Simulation summary

When an O atom (bonded to 2 In and 1 Ga; 3.54 Å from the defect) at interstitial H (charge +1; as a hydroxyl; nearest metals Ga at 2.5 Å, In at 2.7 Å, In at 2.7 Å, In at 2.8 Å and Zn at 3.1 Å) in amorphous InGaZnO4 of low density (5.53 g/cm³) is calculated with LAK on r2SCAN geometries (remark: such values missed their lab check; a learned potential made the glass), the ¹⁷O C_Q is 5.01 MHz.